We ran DFT (r2SCAN) on an O atom (bonded to 1 In and 2 Ga; 2.63 Å from the defect) at an O vacancy (charge 0; the missing O was bonded to 1 In and 3 Ga; nearest metals Ga at 1.5 Å, Ga at 2.0 Å, Ga at 2.4 Å, In at 2.5 Å and Ga at 3.2 Å) in amorphous In-Ga-Zn-O (In:Ga:Zn = 1:4:1) (remark: such values missed their lab check; a learned potential made the glass) and found that its quadrupole coupling C_Q of ¹⁷O is 5.38 MHz and its field-gradient asymmetry η is 0.48.
When the reaction ZrBr4* + AlH3* → AlH3Br* + ZrBr3* on Al-terminated D023-ZrAl3(110) is calculated with RPBE//rev-vdW-DF2 (remark: the barrier may be too low, as DFT didn't follow the whole path; a much lower path may exist), the activation barrier from the separately adsorbed reactants is 1.48 eV.